DFT results

* TaWMo₁₄ in #123: HSE03 electronic density of states near the Fermi level (within about 0.4 eV) 0.450 states/eV per atom